Relaxed structures from a DFT study of Ge on Si's site at the threading edge (a-type) dislocation in SiC (P63mc)

They can include metastable forms and reference structures, such as a clean host or a free molecule. Learned potentials proposed many of the starting structures, and made any amorphous part.

The defect in the dipole's cell (C240GeSi239), relaxed in r2SCAN:
480
Lattice="13.9724 -16.1839 0.0157 16.7774 16.1839 -0.0009 0 0 10.0766" pbc="T T T"
Si 3.009 -3.271 0.003
Si 8.904 -3.333 0.006
Si 9.947 -0.526 0.005
Si 23.342 -0.289 0.013
Si 4.048 2.109 0.007
Si 7.648 2.096 0.02
Si 4.807 -0.773 0.073
Si 7.113 -0.804 0.109
Si 19.164 -0.248 0.075
C 5.958 -3.473 1.847
C 19.71 2.605 1.841
C 14.843 -13.966 1.896
C 10.426 -11.253 1.886
C 13.495 -11.276 1.895
C 16.628 -11.312 1.905
C 8.998 -8.596 1.88
C 12.038 -8.607 1.89
C 15.117 -8.589 1.898
C 18.234 -8.566 1.903
C 21.333 -8.543 1.906
C 7.484 -6.011 1.874
C 10.504 -5.965 1.884
C 13.531 -5.906 1.893
C 16.619 -5.844 1.897
C 22.903 -5.767 1.9
C 19.759 -5.732 1.906
C 8.908 -3.367 1.881
C 3.024 -3.264 1.885
C 11.853 -3.226 1.893
C 14.885 -3.166 1.895
C 18.017 -3.051 1.899
C 24.62 -3.08 1.901
C 21.388 -2.952 1.898
C 7.299 -0.762 1.933
C 4.678 -0.681 1.924
C 1.836 -0.493 1.872
C 10.034 -0.547 1.883
C 12.969 -0.458 1.888
C 15.977 -0.393 1.893
C 26.531 -0.413 1.897
C 29.591 -0.444 1.895
C 23.439 -0.308 1.89
C 18.959 -0.122 1.892
C 4.104 2.098 1.893
C 7.503 2.056 1.901
C 10.775 2.211 1.891
C 13.878 2.297 1.881
C 25.485 2.303 1.879
C 28.511 2.25 1.889
C 16.848 2.404 1.863
C 22.588 2.485 1.854
C 5.819 4.814 1.891
C 8.977 4.884 1.898
C 12.102 4.971 1.889
C 15.154 5.039 1.88
C 24.194 5.027 1.874
C 18.146 5.121 1.871
C 21.179 5.137 1.878
C 22.724 7.648 1.875
C 10.471 7.667 1.889
C 13.562 7.698 1.885
C 16.607 7.723 1.879
C 19.65 7.694 1.877
C 21.201 10.216 1.872
C 18.177 10.332 1.88
C 12.056 10.385 1.886
C 15.137 10.379 1.883
C 16.819 13.032 1.884
C 13.766 13.063 1.884
Si 13.208 -14.86 2.524
Si 11.918 -12.162 2.522
Si 15.017 -12.184 2.521
Si 10.499 -9.494 2.522
Si 13.565 -9.495 2.523
Si 16.67 -9.494 2.523
Si 19.789 -9.51 2.523
Si 9.001 -6.861 2.521
Si 5.947 -6.82 2.52
Si 12.03 -6.84 2.522
Si 15.095 -6.786 2.523
Si 18.214 -6.715 2.525
Si 21.328 -6.681 2.528
Si 7.455 -4.296 2.513
Si 4.45 -4.25 2.513
Si 10.422 -4.215 2.519
Si 13.411 -4.12 2.521
Si 16.508 -4.032 2.522
Si 26.143 -4.008 2.531
Si 19.711 -3.854 2.528
Si 22.982 -3.945 2.536
Si 5.978 -1.773 2.508
Si 8.729 -1.624 2.518
Si 3.191 -1.503 2.531
Si 11.57 -1.44 2.517
Si 14.559 -1.376 2.511
Si 24.91 -1.304 2.538
Si 28.003 -1.346 2.529
Si 17.676 -1.249 2.498
Si 5.71 0.977 2.468
Si 9.283 1.173 2.502
Si 2.369 1.255 2.502
Si 12.438 1.318 2.51
Si 15.472 1.39 2.505
Si 23.925 1.448 2.53
Si 26.921 1.357 2.524
Si 18.393 1.535 2.48
Si 4.208 3.914 2.498
Si 7.419 3.893 2.498
Si 10.592 4.016 2.508
Si 13.681 4.088 2.511
Si 25.647 4.071 2.52
Si 16.694 4.164 2.507
Si 22.657 4.229 2.527
Si 19.666 4.306 2.524
Si 8.929 6.72 2.513
Si 12.036 6.774 2.514
Si 15.099 6.812 2.515
Si 21.181 6.85 2.521
Si 24.233 6.763 2.52
Si 18.123 6.851 2.517
Si 19.665 9.417 2.518
Si 10.484 9.486 2.516
Si 13.588 9.484 2.515
Si 16.639 9.475 2.517
Si 15.258 12.149 2.516
Si 18.269 12.08 2.518
Si 17.063 14.806 2.513
Si 21.902 -1.249 2.631
Si 21.1 1.826 2.648
C 5.958 -1.862 4.325
C 13.259 -14.865 4.423
C 11.941 -12.17 4.418
C 15.035 -12.188 4.421
C 10.507 -9.502 4.413
C 13.573 -9.502 4.419
C 16.675 -9.498 4.425
C 19.791 -9.524 4.432
C 9.003 -6.872 4.403
C 12.028 -6.852 4.413
C 5.944 -6.83 4.399
C 15.089 -6.794 4.423
C 18.211 -6.726 4.432
C 21.327 -6.691 4.435
C 4.444 -4.278 4.385
C 7.455 -4.327 4.389
C 10.417 -4.24 4.402
C 13.387 -4.136 4.416
C 16.481 -4.044 4.428
C 23.036 -4.001 4.432
C 26.173 -4.019 4.432
C 19.668 -3.871 4.423
C 8.755 -1.701 4.398
C 3.236 -1.525 4.405
C 11.527 -1.468 4.412
C 14.502 -1.404 4.409
C 28.066 -1.358 4.422
C 17.598 -1.305 4.395
C 24.99 -1.306 4.424
C 21.996 -1.226 4.369
C 5.655 1.057 4.413
C 9.258 1.174 4.42
C 2.408 1.259 4.414
C 12.383 1.306 4.416
C 26.975 1.348 4.417
C 15.409 1.379 4.41
C 23.978 1.429 4.409
C 18.31 1.576 4.393
C 21.124 1.686 4.386
C 4.212 3.923 4.408
C 7.41 3.865 4.412
C 10.578 4.004 4.412
C 13.661 4.073 4.411
C 25.664 4.062 4.413
C 16.674 4.161 4.405
C 22.674 4.221 4.402
C 19.651 4.288 4.4
C 8.923 6.705 4.416
C 12.034 6.759 4.414
C 15.095 6.803 4.409
C 18.118 6.844 4.401
C 21.177 6.841 4.398
C 24.238 6.761 4.404
C 19.663 9.406 4.396
C 10.495 9.462 4.42
C 13.598 9.474 4.412
C 16.646 9.468 4.404
C 15.287 12.138 4.407
C 18.288 12.07 4.398
C 17.118 14.79 4.409
Si 14.875 -13.972 5.044
Si 10.44 -11.262 5.042
Si 13.509 -11.284 5.041
Si 16.633 -11.318 5.038
Si 9.001 -8.602 5.041
Si 12.04 -8.616 5.041
Si 15.117 -8.597 5.041
Si 18.232 -8.579 5.043
Si 21.332 -8.555 5.044
Si 7.48 -6.03 5.039
Si 10.498 -5.981 5.041
Si 13.519 -5.918 5.041
Si 16.607 -5.855 5.043
Si 22.922 -5.789 5.05
Si 19.752 -5.749 5.042
Si 5.954 -3.52 5.043
Si 8.896 -3.423 5.046
Si 3.049 -3.28 5.032
Si 11.821 -3.244 5.04
Si 14.848 -3.181 5.041
Si 17.985 -3.075 5.047
Si 24.658 -3.084 5.046
Si 4.792 -0.699 4.999
Si 12.895 -0.47 5.044
Si 15.866 -0.379 5.044
Si 26.604 -0.423 5.043
Si 23.509 -0.331 5.022
Si 7.493 2.014 5.036
Si 4.105 2.111 5.02
Si 10.747 2.206 5.036
Si 28.549 2.24 5.044
Si 13.835 2.286 5.039
Si 25.52 2.29 5.044
Si 16.793 2.413 5.048
Si 22.597 2.464 5.029
Si 19.729 2.554 5.037
Si 5.818 4.802 5.028
Si 8.967 4.861 5.025
Si 12.091 4.959 5.032
Si 15.141 5.032 5.035
Si 24.202 5.025 5.041
Si 18.142 5.112 5.04
Si 21.177 5.117 5.03
Si 10.475 7.65 5.032
Si 22.72 7.637 5.038
Si 13.563 7.69 5.034
Si 16.61 7.717 5.035
Si 19.649 7.685 5.035
Si 21.198 10.202 5.037
Si 18.187 10.325 5.033
Si 12.072 10.376 5.034
Si 15.152 10.372 5.034
Si 16.853 13.023 5.033
Si 13.805 13.056 5.032
Ge 21.419 -2.935 5.062
Si 7.27 -1.023 5.095
Si 9.961 -0.564 5.061
Si 1.914 -0.503 5.054
Si 29.658 -0.453 5.05
Si 18.666 -0.057 5.107
C 14.864 -13.967 6.939
C 13.503 -11.271 6.931
C 16.626 -11.309 6.933
C 10.438 -11.248 6.928
C 9.006 -8.578 6.921
C 12.04 -8.597 6.928
C 15.116 -8.587 6.934
C 18.234 -8.578 6.942
C 21.333 -8.552 6.944
C 7.485 -5.998 6.914
C 10.496 -5.947 6.922
C 13.522 -5.898 6.931
C 16.615 -5.849 6.94
C 19.753 -5.743 6.944
C 5.954 -3.498 6.904
C 8.871 -3.351 6.912
C 3.041 -3.278 6.902
C 11.816 -3.22 6.924
C 14.861 -3.164 6.931
C 18.006 -3.069 6.943
C 24.598 -3.065 6.946
C 5.133 -0.783 6.873
C 6.772 -0.808 6.886
C 9.806 -0.55 6.938
C 2.036 -0.508 6.936
C 12.868 -0.466 6.929
C 15.906 -0.407 6.924
C 26.602 -0.418 6.934
C 29.679 -0.45 6.938
C 18.943 -0.304 6.891
C 23.554 -0.337 6.91
C 4.106 2.114 6.923
C 7.583 2.088 6.934
C 10.793 2.227 6.932
C 28.54 2.248 6.933
C 13.872 2.295 6.929
C 25.517 2.302 6.929
C 16.859 2.374 6.927
C 22.628 2.549 6.893
C 19.736 2.586 6.899
C 5.829 4.795 6.929
C 8.993 4.898 6.921
C 12.108 4.983 6.924
C 15.161 5.037 6.922
C 18.154 5.125 6.916
C 24.207 5.057 6.919
C 21.18 5.177 6.899
C 10.47 7.678 6.927
C 13.566 7.705 6.924
C 16.611 7.73 6.918
C 19.646 7.713 6.911
C 22.724 7.672 6.913
C 21.197 10.225 6.91
C 18.182 10.34 6.913
C 12.054 10.396 6.928
C 15.145 10.387 6.921
C 16.847 13.034 6.917
C 13.78 13.067 6.921
C 22.882 -5.742 6.952
C 21.308 -2.874 7.034
Si 4.58 -2.492 7.543
Si 22.33 0.847 7.532
Si 20.117 0.906 7.544
Si 21.194 3.482 7.546
Si 16.519 -13.111 7.567
Si 13.354 -13.049 7.565
Si 11.989 -10.37 7.562
Si 15.081 -10.391 7.562
Si 18.227 -10.433 7.564
Si 8.964 -10.313 7.563
Si 7.49 -7.712 7.56
Si 10.522 -7.703 7.562
Si 13.567 -7.691 7.561
Si 16.661 -7.672 7.563
Si 19.777 -7.614 7.564
Si 5.957 -5.181 7.561
Si 8.963 -5.096 7.564
Si 11.968 -5.005 7.56
Si 15.024 -4.965 7.561
Si 18.136 -4.888 7.563
Si 24.489 -4.866 7.566
Si 21.313 -4.781 7.582
Si 7.343 -2.546 7.567
Si 10.247 -2.331 7.561
Si 13.256 -2.257 7.559
Si 16.33 -2.198 7.56
Si 26.255 -2.19 7.564
Si 19.517 -2.072 7.572
Si 23.078 -2.077 7.58
Si 3.756 0.34 7.564
Si 8.088 0.336 7.583
Si 0.56 0.446 7.557
Si 11.231 0.452 7.566
Si 14.287 0.517 7.566
Si 25.157 0.536 7.562
Si 28.208 0.479 7.567
Si 17.277 0.616 7.577
Si 5.837 2.925 7.566
Si 9.123 3.09 7.555
Si 12.275 3.193 7.558
Si 27.07 3.172 7.564
Si 15.313 3.265 7.563
Si 24.127 3.325 7.557
Si 18.249 3.397 7.559
Si 7.387 5.772 7.551
Si 10.519 5.859 7.552
Si 13.611 5.92 7.555
Si 16.638 5.98 7.557
Si 19.658 5.998 7.557
Si 22.715 5.958 7.559
Si 21.189 8.513 7.557
Si 8.905 8.591 7.553
Si 12.019 8.597 7.553
Si 15.095 8.617 7.554
Si 18.141 8.597 7.554
Si 19.728 11.161 7.554
Si 13.633 11.288 7.552
Si 16.703 11.266 7.553
Si 18.423 13.903 7.552
Si 15.38 13.961 7.551
C 8.952 -10.308 9.444
C 7.492 -7.696 9.44
C 10.523 -7.695 9.449
C 5.962 -5.15 9.432
C 8.981 -5.078 9.447
C 4.523 -2.477 9.426
C 7.401 -2.504 9.432
C 3.567 0.369 9.432
C 8.287 0.375 9.439
C 11.344 0.474 9.447
C 17.441 0.615 9.442
C 20.404 0.895 9.429
C 22.038 0.857 9.425
C 27.033 3.184 9.45
C 15.358 3.278 9.443
C 24.094 3.327 9.43
C 18.289 3.397 9.423
C 21.198 3.532 9.413
C 13.625 5.93 9.448
C 16.65 5.984 9.441
C 19.661 6.015 9.436
C 22.718 5.976 9.436
C 21.194 8.525 9.438
C 15.093 8.623 9.446
C 18.137 8.604 9.442
C 19.714 11.168 9.443
C 13.615 11.296 9.448
C 16.686 11.275 9.446
C 18.373 13.915 9.443
C 15.333 13.969 9.446
C 14.434 -15.725 9.457
C 16.49 -13.101 9.47
C 13.317 -13.039 9.46
C 11.975 -10.36 9.454
C 15.071 -10.382 9.464
C 18.227 -10.433 9.471
C 13.569 -7.679 9.458
C 16.666 -7.664 9.465
C 19.775 -7.605 9.47
C 22.878 -7.589 9.471
C 11.985 -4.988 9.455
C 15.042 -4.95 9.459
C 18.149 -4.873 9.466
C 24.475 -4.859 9.468
C 21.314 -4.786 9.482
C 10.299 -2.306 9.45
C 13.309 -2.238 9.456
C 16.383 -2.18 9.46
C 26.209 -2.185 9.464
C 19.571 -2.052 9.49
C 23.029 -2.084 9.481
C 14.388 0.532 9.453
C 28.125 0.489 9.459
C 25.03 0.55 9.458
C 5.842 2.885 9.464
C 9.157 3.107 9.463
C 12.317 3.209 9.454
C 7.389 5.773 9.458
C 10.531 5.869 9.456
C 12.017 8.605 9.451
Si 14.813 -13.962 10.083
Si 13.482 -11.265 10.082
Si 16.61 -11.304 10.084
Si 10.417 -11.239 10.079
Si 8.997 -8.572 10.079
Si 12.035 -8.59 10.08
Si 15.112 -8.58 10.081
Si 18.233 -8.574 10.081
Si 21.333 -8.544 10.084
Si 7.485 -5.976 10.079
Si 10.504 -5.94 10.079
Si 13.533 -5.886 10.079
Si 16.625 -5.836 10.079
Si 19.753 -5.747 10.085
Si 22.885 -5.745 10.082
Si 5.954 -3.434 10.062
Si 11.853 -3.201 10.082
Si 14.898 -3.146 10.079
Si 24.578 -3.052 10.084
Si 18.037 -3.046 10.08
Si 21.322 -2.915 10.075
Si 1.904 -0.496 10.066
Si 12.961 -0.447 10.08
Si 16.021 -0.384 10.083
Si 26.499 -0.405 10.085
Si 29.594 -0.44 10.085
Si 10.849 2.24 10.077
Si 13.931 2.31 10.073
Si 25.46 2.314 10.076
Si 28.487 2.255 10.081
Si 16.926 2.385 10.065
Si 22.563 2.533 10.061
Si 19.812 2.574 10.058
Si 5.829 4.794 10.068
Si 9.009 4.911 10.075
Si 12.128 4.995 10.073
Si 15.182 5.049 10.072
Si 18.18 5.126 10.072
Si 24.186 5.053 10.074
Si 21.184 5.194 10.083
Si 10.476 7.686 10.07
Si 13.569 7.715 10.072
Si 16.616 7.734 10.074
Si 19.651 7.726 10.077
Si 22.728 7.682 10.077
Si 21.201 10.245 10.076
Si 18.171 10.345 10.075
Si 12.045 10.405 10.07
Si 15.134 10.395 10.072
Si 16.811 13.046 10.074
Si 13.746 13.079 10.071

The defect in the perfect supercell (C240GeSi239), relaxed in r2SCAN:
480
Lattice="15.3883 -15.992 0 15.3883 15.992 0 0 0 10.0766" pbc="T T T"
Si 16.927 -13.319 0.014
Si 3.085 -0.004 0.014
Si 15.382 15.988 0.014
C 13.849 -13.327 1.888
C 16.927 -13.321 1.898
C 12.311 -10.661 1.887
C 15.387 -10.659 1.886
C 18.467 -10.659 1.886
C 7.695 -7.997 1.887
C 10.772 -7.996 1.887
C 13.849 -7.995 1.887
C 16.927 -7.994 1.887
C 20.006 -7.995 1.887
C 6.157 -5.332 1.887
C 9.234 -5.331 1.887
C 12.311 -5.33 1.887
C 15.388 -5.33 1.887
C 18.466 -5.33 1.887
C 21.544 -5.33 1.887
C 24.621 -5.331 1.887
C 4.619 -2.668 1.886
C 7.696 -2.666 1.887
C 10.773 -2.665 1.887
C 13.85 -2.665 1.887
C 16.927 -2.665 1.887
C 20.005 -2.665 1.887
C 23.082 -2.665 1.887
C 26.159 -2.666 1.887
C 3.083 -0.004 1.898
C 6.158 -0.001 1.886
C 9.235 0 1.887
C 12.312 0 1.887
C 15.389 0 1.887
C 18.466 0 1.887
C 21.543 0 1.887
C 24.62 0 1.887
C 27.696 -0.001 1.886
C 4.617 2.665 1.888
C 7.695 2.665 1.887
C 10.772 2.665 1.887
C 13.85 2.665 1.887
C 16.927 2.665 1.887
C 20.005 2.665 1.887
C 23.082 2.665 1.887
C 26.16 2.665 1.887
C 6.156 5.331 1.887
C 9.233 5.33 1.887
C 12.311 5.33 1.887
C 15.389 5.33 1.887
C 18.466 5.33 1.887
C 21.544 5.33 1.887
C 24.622 5.33 1.887
C 7.694 7.996 1.887
C 10.771 7.995 1.887
C 13.849 7.995 1.887
C 16.927 7.996 1.887
C 20.005 7.995 1.887
C 12.31 10.66 1.887
C 15.388 10.661 1.888
C 18.466 10.66 1.888
C 13.848 13.324 1.886
C 16.927 13.326 1.888
C 15.383 15.989 1.899
Si 15.387 -14.215 2.522
Si 13.85 -11.549 2.518
Si 16.927 -11.542 2.519
Si 9.234 -8.885 2.518
Si 12.311 -8.884 2.518
Si 15.388 -8.882 2.518
Si 18.467 -8.882 2.518
Si 21.544 -8.884 2.518
Si 7.695 -6.22 2.518
Si 10.773 -6.219 2.518
Si 13.85 -6.218 2.518
Si 16.927 -6.218 2.518
Si 20.005 -6.218 2.518
Si 23.082 -6.219 2.518
Si 6.157 -3.556 2.518
Si 9.234 -3.554 2.518
Si 12.311 -3.553 2.518
Si 15.389 -3.553 2.518
Si 18.466 -3.553 2.518
Si 21.543 -3.554 2.518
Si 24.62 -3.554 2.518
Si 1.539 -0.89 2.522
Si 4.623 -0.893 2.52
Si 7.697 -0.889 2.518
Si 10.773 -0.889 2.518
Si 13.85 -0.888 2.518
Si 16.927 -0.888 2.518
Si 20.004 -0.888 2.518
Si 23.081 -0.889 2.518
Si 26.158 -0.889 2.518
Si 29.231 -0.893 2.519
Si 3.079 1.777 2.522
Si 6.156 1.776 2.518
Si 9.234 1.777 2.518
Si 12.311 1.777 2.518
Si 15.389 1.777 2.518
Si 18.466 1.777 2.518
Si 21.543 1.777 2.518
Si 24.621 1.777 2.518
Si 27.698 1.776 2.518
Si 4.617 4.443 2.518
Si 7.694 4.442 2.518
Si 10.772 4.442 2.518
Si 13.85 4.442 2.518
Si 16.927 4.442 2.518
Si 20.005 4.442 2.518
Si 23.083 4.442 2.518
Si 26.16 4.442 2.518
Si 9.233 7.107 2.518
Si 12.31 7.107 2.518
Si 15.388 7.107 2.518
Si 18.466 7.107 2.518
Si 21.544 7.107 2.518
Si 10.771 9.772 2.518
Si 13.849 9.772 2.518
Si 16.927 9.772 2.518
Si 20.006 9.772 2.518
Si 12.309 12.436 2.518
Si 15.388 12.437 2.518
Si 18.467 12.437 2.518
C 15.388 -14.215 4.416
C 13.85 -11.549 4.413
C 16.927 -11.539 4.409
C 9.234 -8.885 4.413
C 12.311 -8.884 4.413
C 15.388 -8.881 4.412
C 18.467 -8.881 4.412
C 21.544 -8.884 4.413
C 7.696 -6.221 4.413
C 10.773 -6.219 4.413
C 13.85 -6.217 4.412
C 16.927 -6.217 4.412
C 20.005 -6.217 4.412
C 23.082 -6.219 4.413
C 6.159 -3.557 4.412
C 9.235 -3.555 4.412
C 12.312 -3.553 4.412
C 15.389 -3.553 4.413
C 18.466 -3.553 4.413
C 21.543 -3.553 4.413
C 24.62 -3.555 4.412
C 1.539 -0.889 4.416
C 4.626 -0.894 4.409
C 7.698 -0.89 4.412
C 10.774 -0.889 4.412
C 13.85 -0.888 4.413
C 16.927 -0.888 4.413
C 20.004 -0.888 4.413
C 23.081 -0.889 4.412
C 26.156 -0.89 4.412
C 29.228 -0.894 4.409
C 3.078 1.777 4.416
C 6.156 1.776 4.413
C 9.234 1.777 4.413
C 12.311 1.777 4.413
C 15.389 1.777 4.413
C 18.466 1.777 4.413
C 21.543 1.777 4.413
C 24.621 1.777 4.413
C 27.698 1.776 4.413
C 4.616 4.443 4.413
C 7.694 4.442 4.413
C 10.772 4.442 4.413
C 13.85 4.442 4.413
C 16.927 4.442 4.413
C 20.005 4.442 4.413
C 23.083 4.442 4.413
C 26.16 4.442 4.413
C 9.232 7.107 4.413
C 12.31 7.107 4.413
C 15.388 7.107 4.413
C 18.466 7.107 4.413
C 21.544 7.107 4.413
C 10.77 9.771 4.413
C 13.849 9.772 4.413
C 16.927 9.772 4.413
C 20.006 9.772 4.413
C 12.308 12.435 4.412
C 15.388 12.438 4.413
C 18.467 12.437 4.413
Si 13.849 -13.326 5.038
Si 16.927 -13.315 5.027
Si 12.311 -10.661 5.037
Si 15.387 -10.656 5.036
Si 18.467 -10.656 5.036
Si 7.695 -7.997 5.037
Si 10.772 -7.996 5.037
Si 13.849 -7.994 5.036
Si 16.927 -7.993 5.036
Si 20.006 -7.994 5.036
Si 6.157 -5.333 5.036
Si 9.234 -5.331 5.036
Si 12.311 -5.33 5.036
Si 15.389 -5.329 5.036
Si 18.466 -5.329 5.036
Si 21.544 -5.33 5.036
Si 24.62 -5.331 5.036
Si 4.621 -2.669 5.036
Si 7.697 -2.667 5.036
Si 10.773 -2.665 5.036
Si 13.85 -2.665 5.036
Si 16.927 -2.665 5.037
Si 20.005 -2.665 5.037
Si 23.081 -2.665 5.036
Si 26.158 -2.667 5.036
Si 3.088 -0.007 5.027
Si 6.161 -0.002 5.036
Si 9.236 0 5.036
Si 12.312 0 5.037
Si 15.389 0 5.037
Si 18.466 0 5.037
Si 21.543 0 5.037
Si 24.619 0 5.037
Si 27.694 -0.002 5.036
Si 30.766 -0.007 5.027
Si 4.617 2.665 5.038
Si 7.695 2.665 5.037
Si 10.773 2.665 5.037
Si 13.85 2.665 5.037
Si 16.927 2.665 5.037
Si 20.005 2.665 5.037
Si 23.082 2.665 5.037
Si 26.16 2.665 5.037
Si 6.156 5.331 5.037
Si 9.233 5.33 5.037
Si 12.311 5.33 5.037
Si 15.389 5.33 5.037
Si 18.466 5.33 5.037
Si 21.544 5.33 5.037
Si 24.622 5.33 5.037
Si 7.694 7.996 5.037
Si 10.771 7.995 5.037
Si 13.849 7.995 5.037
Si 16.927 7.996 5.037
Si 20.005 7.995 5.037
Si 12.309 10.659 5.036
Si 15.388 10.66 5.037
Si 18.467 10.66 5.037
Si 13.846 13.323 5.037
Si 16.927 13.325 5.038
C 13.849 -13.327 6.927
C 16.927 -13.261 6.904
C 12.31 -10.661 6.926
C 15.384 -10.649 6.925
C 18.471 -10.649 6.925
C 7.695 -7.998 6.925
C 10.772 -7.996 6.925
C 13.848 -7.992 6.925
C 16.927 -7.992 6.925
C 20.007 -7.992 6.925
C 6.159 -5.335 6.925
C 9.234 -5.332 6.925
C 12.311 -5.329 6.925
C 15.388 -5.329 6.925
C 18.466 -5.329 6.925
C 21.544 -5.329 6.925
C 24.62 -5.332 6.925
C 4.625 -2.676 6.925
C 7.698 -2.668 6.925
C 10.774 -2.665 6.925
C 13.85 -2.665 6.925
C 16.927 -2.665 6.925
C 20.005 -2.665 6.925
C 23.081 -2.665 6.925
C 26.157 -2.668 6.925
C 3.135 -0.033 6.904
C 6.169 -0.002 6.925
C 9.238 0 6.925
C 12.313 0 6.925
C 15.389 0 6.925
C 18.466 0 6.925
C 21.542 0 6.925
C 24.617 0 6.925
C 27.686 -0.002 6.925
C 30.72 -0.033 6.904
C 4.617 2.665 6.927
C 7.696 2.665 6.926
C 10.773 2.665 6.926
C 13.85 2.665 6.925
C 16.927 2.665 6.925
C 20.005 2.665 6.925
C 23.082 2.665 6.926
C 26.159 2.665 6.926
C 6.156 5.331 6.926
C 9.233 5.33 6.926
C 12.311 5.33 6.926
C 15.389 5.33 6.926
C 18.466 5.33 6.926
C 21.544 5.33 6.926
C 24.621 5.33 6.925
C 7.694 7.996 6.925
C 10.771 7.994 6.925
C 13.849 7.995 6.926
C 16.927 7.995 6.926
C 20.005 7.995 6.926
C 12.308 10.657 6.925
C 15.388 10.659 6.926
C 18.467 10.66 6.926
C 13.841 13.316 6.925
C 16.927 13.326 6.928
Si 12.31 -12.438 7.557
Si 15.383 -12.422 7.556
Si 18.471 -12.422 7.556
Si 10.771 -9.773 7.556
Si 13.847 -9.767 7.556
Si 16.927 -9.767 7.556
Si 20.008 -9.767 7.556
Si 9.233 -7.108 7.556
Si 12.31 -7.105 7.556
Si 15.388 -7.105 7.556
Si 18.467 -7.105 7.556
Si 21.545 -7.105 7.556
Si 4.62 -4.449 7.556
Si 7.696 -4.444 7.556
Si 10.772 -4.442 7.556
Si 13.85 -4.441 7.556
Si 16.927 -4.441 7.556
Si 20.005 -4.441 7.556
Si 23.082 -4.442 7.556
Si 26.159 -4.444 7.556
Si 3.089 -1.79 7.556
Si 6.16 -1.78 7.556
Si 9.236 -1.777 7.556
Si 12.312 -1.777 7.556
Si 15.389 -1.776 7.556
Si 18.466 -1.776 7.556
Si 21.543 -1.777 7.556
Si 24.619 -1.777 7.556
Si 27.694 -1.78 7.556
Ge 1.539 0.888 7.558
Si 4.633 0.885 7.556
Si 7.701 0.888 7.556
Si 10.775 0.888 7.556
Si 13.851 0.889 7.556
Si 16.927 0.889 7.556
Si 20.004 0.889 7.556
Si 23.08 0.888 7.556
Si 26.153 0.888 7.556
Si 29.221 0.885 7.556
Si 6.157 3.554 7.557
Si 9.234 3.554 7.557
Si 12.311 3.554 7.557
Si 15.389 3.554 7.557
Si 18.466 3.554 7.557
Si 21.543 3.554 7.557
Si 24.621 3.554 7.557
Si 7.695 6.219 7.557
Si 10.772 6.218 7.557
Si 13.85 6.218 7.557
Si 16.927 6.218 7.557
Si 20.005 6.218 7.557
Si 23.083 6.218 7.557
Si 9.233 8.884 7.556
Si 12.31 8.882 7.556
Si 15.388 8.883 7.557
Si 18.466 8.883 7.557
Si 21.545 8.882 7.556
Si 13.846 11.543 7.556
Si 16.927 11.548 7.557
Si 15.377 14.202 7.556
C 12.31 -12.438 9.452
C 15.389 -12.437 9.452
C 18.466 -12.437 9.452
C 10.772 -9.773 9.451
C 13.848 -9.771 9.451
C 16.927 -9.771 9.451
C 20.006 -9.771 9.451
C 9.233 -7.108 9.451
C 12.31 -7.107 9.451
C 15.388 -7.106 9.451
C 18.466 -7.106 9.451
C 21.544 -7.107 9.451
C 4.618 -4.445 9.451
C 7.695 -4.443 9.451
C 10.772 -4.442 9.451
C 13.85 -4.442 9.451
C 16.927 -4.442 9.451
C 20.005 -4.442 9.451
C 23.082 -4.442 9.451
C 26.16 -4.443 9.451
C 3.079 -1.778 9.452
C 6.157 -1.778 9.451
C 9.234 -1.777 9.451
C 12.311 -1.777 9.451
C 15.389 -1.777 9.451
C 18.466 -1.777 9.451
C 21.543 -1.777 9.451
C 24.62 -1.777 9.451
C 27.698 -1.778 9.451
C 1.539 0.888 9.521
C 4.617 0.887 9.451
C 7.697 0.888 9.451
C 10.773 0.888 9.451
C 13.85 0.889 9.451
C 16.927 0.889 9.451
C 20.004 0.889 9.451
C 23.081 0.888 9.451
C 26.158 0.888 9.451
C 29.237 0.887 9.452
C 6.156 3.554 9.452
C 9.234 3.554 9.451
C 12.311 3.554 9.451
C 15.389 3.554 9.451
C 18.466 3.554 9.451
C 21.544 3.554 9.451
C 24.621 3.554 9.451
C 7.695 6.219 9.451
C 10.772 6.218 9.451
C 13.85 6.219 9.451
C 16.927 6.219 9.451
C 20.005 6.219 9.451
C 23.083 6.219 9.451
C 9.233 8.884 9.451
C 12.31 8.883 9.451
C 15.388 8.883 9.451
C 18.466 8.883 9.451
C 21.544 8.883 9.451
C 13.849 11.547 9.451
C 16.927 11.549 9.452
C 15.387 14.214 9.452
Si 13.85 -13.327 10.075
Si 12.31 -10.661 10.075
Si 15.388 -10.659 10.074
Si 18.467 -10.659 10.074
Si 7.695 -7.997 10.075
Si 10.772 -7.996 10.075
Si 13.849 -7.995 10.075
Si 16.927 -7.994 10.075
Si 20.005 -7.995 10.075
Si 6.156 -5.332 10.075
Si 9.234 -5.331 10.075
Si 12.311 -5.33 10.075
Si 15.388 -5.33 10.075
Si 18.466 -5.33 10.075
Si 21.544 -5.33 10.075
Si 24.621 -5.331 10.075
Si 4.618 -2.668 10.074
Si 7.696 -2.666 10.075
Si 10.773 -2.665 10.075
Si 13.85 -2.665 10.075
Si 16.927 -2.665 10.075
Si 20.005 -2.665 10.075
Si 23.082 -2.665 10.075
Si 26.159 -2.666 10.075
Si 6.158 -0.001 10.074
Si 9.235 0 10.075
Si 12.312 0 10.075
Si 15.389 0 10.075
Si 18.466 0 10.075
Si 21.543 0 10.075
Si 24.62 0 10.075
Si 27.697 -0.001 10.074
Si 4.617 2.665 10.075
Si 7.695 2.665 10.075
Si 10.773 2.665 10.075
Si 13.85 2.665 10.075
Si 16.927 2.665 10.075
Si 20.005 2.665 10.075
Si 23.082 2.665 10.075
Si 26.16 2.665 10.075
Si 6.156 5.331 10.075
Si 9.233 5.33 10.075
Si 12.311 5.33 10.075
Si 15.389 5.33 10.075
Si 18.466 5.33 10.075
Si 21.544 5.33 10.075
Si 24.621 5.33 10.075
Si 7.694 7.996 10.075
Si 10.772 7.995 10.075
Si 13.849 7.995 10.075
Si 16.927 7.995 10.075
Si 20.005 7.995 10.075
Si 12.31 10.66 10.075
Si 15.388 10.66 10.075
Si 18.466 10.66 10.075
Si 13.848 13.324 10.074
Si 16.927 13.326 10.075
